Computed values

Formula & Symmetry & Theory & Remark & ΔHf [eV atom⁻¹] \\
\hline
monoclinic Ca2RuRhO6 & C2/m & SevenNet-0 (machine-learned potential) & - & -1.78 \\
monoclinic Ti2Nb4Ni9 & Cm & optB86b-vdW & doubtful: it includes the strain energy of another functional's geometry & -0.22 \\
trigonal BaCa2ScTi2O9 & P-3m1 & HSE06 & - & -3.04 \\
orthorhombic WRhPt & Imm2 & PET-OMat-S (machine-learned potential) & - & -0.31 \\